DFT results

| Formula | Space group | Case | Functional | Defect formation enthalpy ΔHf [eV] |
|---|---|---|---|---|
| tetragonal Al4Ni3Pt | #139 | neutral Ni-on-Pt antisite, 32-atom cell, from the pure elements | r²SCAN | 0.76 |